Crystal	Symmetry	Method	Result
Sc4In2O	I4/mmm	r2SCAN	atomic volume 20 Å³ per atom
In2BiAs (102)	I-42d	r2SCAN+rVV10	γ_surf 0.5 J m⁻²
tungsten tetrachloride (31-2)	C2/m	r2SCAN+rVV10	γ_surf 0.2 J m⁻²
Sc4ZrN4	I4/m	r2SCAN	formation enthalpy -1.9 eV/atom
scandium oxysulfide	P-3m1	Boltzmann equation in the hybrid HSE06	off-diagonal share of the lattice thermal conductivity at room temperature in an HSE06 BTE calculation 1.00 %; κ_L,max/κ_L,min at room temperature (HSE06, BTE) 1.46; min. principal κ_L (300 K, BTE, HSE06) 10.95 W/(m K); average fractional linewidth Γ/ω at room temperature from the HSE06 phonon BTE 1.30 %; κ_l,avg (HSE06, T = 300 K) 14.3 W/(m K)
Ga2AlP3	I-4m2	HSE06	lattice thermal conductivity along the most conductive direction at room temperature from the Boltzmann transport equation with HSE06 55.72 W/(m K)
Ag2SnTe2Se	Cmc21	r2SCAN	atomic volume 32 Å³ per atom
L12 titanium trialuminide	Pm-3m	isotropic Eliashberg theory in r2SCAN	r2SCAN-based isotropic Migdal–Eliashberg critical temperature corrected for spin-orbit interaction where applicable 0.0 K